Computed values

1. wurtsalt ZnZrN2: a fit to the RPA's screening (on r²SCAN's bands) screening wavenumber 1.43 Å⁻¹
2. Sc3BO6 (Cmc21): a fit to the RPA's screening (on r²SCAN's bands) screening wavenumber 1.49 Å⁻¹
3. CaGe2O5 (P-1): a fit to the RPA's screening (on r²SCAN's bands) screening wavenumber 1.44 Å⁻¹
4. gamma-InSe (R3m): a fit to the RPA's screening (on r²SCAN's bands) screening wavenumber 1.16 Å⁻¹
5. Ga2SiTe (I-42d): a fit to the RPA's screening (on r²SCAN's bands) screening wavenumber 1.17 Å⁻¹
6. Ag3AsSe4 (Pmn21): a fit to the RPA's screening (on r²SCAN's bands) screening wavenumber 1.20 Å⁻¹
7. CsSbTeO6 (Imma): a fit to the RPA's screening (on r²SCAN's bands) screening wavenumber 1.37 Å⁻¹
8. Tl8S3Cl2 (C2/m): a fit to the RPA's screening (on r²SCAN's bands) screening wavenumber 1.14 Å⁻¹
9. spinel Y2MgTe4: a fit to the RPA's screening (on r²SCAN's bands) screening wavenumber 1.14 Å⁻¹
10. Cu2MgIn2S5 (Cm): a fit to the RPA's screening (on r²SCAN's bands) screening wavenumber 1.23 Å⁻¹
11. Na2HgSiTe4 (I-4): a fit to the RPA's screening (on r²SCAN's bands) screening wavenumber 1.06 Å⁻¹
12. MgZn2Te3 (Cc): a fit to the RPA's screening (on r²SCAN's bands) screening wavenumber 1.14 Å⁻¹
13. Ag2MgSiTe4 (I-4): a fit to the RPA's screening (on r²SCAN's bands) screening wavenumber 1.14 Å⁻¹
14. Na3GeTaSi3O12 (Cc): a fit to the RPA's screening (on r²SCAN's bands) screening wavenumber 1.35 Å⁻¹
15. Ca3V2O8 (C2/m): a fit to the RPA's screening (on r²SCAN's bands) screening wavenumber 1.41 Å⁻¹
16. SmAlH6 (R-3m): a fit to the RPA's screening (on r²SCAN's bands) screening wavenumber 1.27 Å⁻¹